First-principles data

Formula, Case, Method, Remark, C_Q(¹¹⁵In) [MHz]
amorphous form of InGaZnO4, "In atom (bonded to 6 O at 2.07 to 2.32 Å), defect-free, quenched sample 4", LAK on r²SCAN geometries, "such values missed their lab check, which had only other elements; a learned potential made the glass", -201